HgN6 (space group P21/c, no. 14) | OFR2 | calculated E_gap: 2.26 eV